Computed values

When a free-standing (101) film of 6 cation layers cut from tetragonal (P42/nmc) HfO2 (indexed on a 3.6 × 3.6 × 5.2 Å cell, with 2 H2O taken up on each face, doped with 1 La for Hf and 1 interstitial H per 45 Å² cell, dopants in the second cation layer at the face with the lower vacuum level before doping) is calculated with one-shot HSE06 on r2SCAN+rVV10 orbitals and geometries (remark: not checked against measurements; the doped film is only metastable), the dopant formation energy with H2O and hexagonal La2O3 as sources and monoclinic HfO2 as sink is -0.339 eV per La.
When an unsupported (111) nanosheet comprising 6 cationic layers of orthorhombic Pca21-ZrO2 (P along c, +P face capped with 1 OH⁻ and −P face with 1 H⁺, 2 La substituting Zr plus 1 O vacancy per 46 Å² cell, dopants in the top cation layer of the −P face) is calculated with r2SCAN on r2SCAN+rVV10 geometries (remark: not checked against measurements; includes a lasting rearrangement of the host), the E_sol (from h-La2O3, releasing m-ZrO2) is -0.680 eV per La.